First-principles data

crystal, case, method, remark, result
[Pb(SO4)2(H2O)3]2− in water, "roughly square pyramidal, singlet, ligand bound by 2 sulfuryl O; ligand, in any protonation state: sulfate", B3LYP-D4/C-PCM with no outer waters, -, highest harmonic wavenumber 3806 cm-1
NiCl2(10-14) plus one NiCl2 unit, "added Ni atom (originally bonded to 4 Cl) carrying 1 H (the surface has 1 Cl fewer), in-plane supercell area: 1.44 nm2", r²SCAN+rVV10, another spin state is close in energy, Bader charge of the Ni atom 0.83 e; outward displacement of the Ni atom 0.05 Å; length of the Ni atom's shortest bond to the surface 2.37 Å; number of the Ni atom's remaining bonds to the surface 2
hydroxylated (101) face of α-cristobalite SiO2 with 4.9 OH nm⁻² present as single silanols, "band of the Si-O stretch of OH bonded to Si (the higher in wavenumber of 2 such; one mode per cell) at the reacting site before the step Zn-O-H* + Hf(NMe2)4 → Zn-O-Hf(NMe2)3* + HNMe2 (earlier: ZnMe2 binds at O-H and loses Me as CH4, then H2O replaces the grafted group's Me with OH, releasing CH4), slab model with a cell area of 1.6 nm²", rev-vdW-DF2, such values missed their lab check in r2SCAN+rVV10, harmonic wavenumber 948 cm-1
carbon on the oxygen site with added hydrogen near the interface of a-HfO2 on a-InGaZnO4, "6.1 Å deep in a-InGaZnO4, measured from interface 1", HSE06 hybrid DFT, one site in one model; includes a wider rearrangement of the stack; an unsure charge correction; the passivant doesn't stay bonded at the defect; its depth differs with its charge; not checked against measurements, binding energy (positive if bound) relative to interstitial H 5.8 Å into the amorphous InGaZnO4 (Fermi level at the VBM of amorphous InGaZnO4) -0.39 eV; binding energy (positive if bound) relative to interstitial H 5.8 Å into the amorphous InGaZnO4 (Fermi level at mid-gap of amorphous InGaZnO4) -0.39 eV; binding energy (positive if bound) relative to interstitial H 5.8 Å into the amorphous InGaZnO4 (Fermi level at the CBM of amorphous InGaZnO4) -0.39 eV